First-principles data

## chalcopyrite zinc tin nitride (I-42d)
AM05 results
remark: doubtful: the gap is so narrow that the bands may be crossed or inverted
calculated bandgap: 0.13 eV

## KMg4SbBi2 (P4/mmm)
LDA results
formation energy from the elements: -0.41 eV per atom

## TlScLi2S2Se2 (P1), -0.75% [010] uniaxial strain
evGW0@r2SCAN results
calculated bandgap: 3.31 eV

## Cd2YAsO6 (R3)
vdW-DF3-opt2 results
electron band mass: 0.29 m_0

## SrMgAu2Ga2 (P-3m1)
PBEsol results
lowest zone-centre optic mode frequency (negative when imaginary): 56.92 cm^-1

## AlAuZr (P6_3mc)
HSE06 results
formation energy from the elements: -0.71 eV per atom

## Bi2CaS4 (Cmcm)
PET-OMat-S (machine-learned potential) results
bulk modulus B: 56 GPa

## ordered Mg0.75Hg0.25O (P-6m2)
PBEsol results
calculated bandgap: 0.00 eV